Calculated properties

C-type Y2O3, H_i–H_i pair, charge -1, spin 1/2, about C3 symmetry, nucleus: Y with 6 O at 2.25 to 2.34 Å, 4.44 Å from the atom with the most spin, mean of 3 alike by HSE06 (remark: this charge is never the stable one; the isotropic part lacks core polarization) → principal ⁸⁹Y hyperfine value (smallest in size) -1.46 MHz, principal ⁸⁹Y hyperfine value (middle in size) -1.49 MHz, principal ⁸⁹Y hyperfine value (largest in size) -2.13 MHz